{"compound": "SnMoSe4", "system": "freestanding sheet, in-plane uniaxial ε = +0.8%, ⊥ shortest lattice translation", "method": "LDA", "remark": "doubtful", "energy relative to the unstrained cell [meV/atom]": 0.270}